formula; system; theory; remark; result
the reaction Mo(CH2CHCHCH2)3* → Mo(CH2CHCHCH2)2(CH2CHCHCH)* + H* on Mo(110) precovered with 9.1 NH per nm²; 1.75 nm² cell; rev-vdW-DF2; "this method missed its lab check on clean surfaces' barriers; the layer has a lower arrangement that the search missed; the barrier may be too low, as DFT didn't follow the whole path; any barrier to entering the layer is left out"; apparent activation barrier, referenced to the gas-phase reactant -0.46 eV
RuCl2(CO)3* → RuCl2(CO)2* + CO* on CH3/Ru(0001) (CH3 precoverage = 3.9 nm⁻²); 1.02 nm² cell; optB88-vdW//rev-vdW-DF2; the same calculation in rev-vdW-DF2 missed its lab check on clean surfaces' barriers; "apparent activation barrier, referenced to the gas-phase reactant -4.18 eV; ΔΔE_TS (covered − clean, each vs. gas phase) 0.36 eV"
Ir(CH2CHCH2)3* → Ir(CH2CHCH2)2(CH2CCH2)* + H* on Ir(111) already carrying 3.1 × 10¹⁴ CH2CHCH2/cm²; 1.61 nm² cell; optB88-vdW//rev-vdW-DF2; "the same calculation in rev-vdW-DF2 missed its lab check on clean surfaces' barriers; any barrier to entering the layer is left out"; apparent activation barrier, referenced to the gas-phase reactant -0.17 eV
elementary step CH3CH2OH* → CH2CH2OH* + H* on the Rh(111) surface precovered by 2.5 Me-amd nm⁻²; 1.57 nm² cell, Me-amd: N,N'-dimethylacetamidinate; rev-vdW-DF2; "this method missed its lab check on clean surfaces' barriers; any barrier to entering the layer is left out"; apparent activation barrier, referenced to the gas-phase reactant 0.05 eV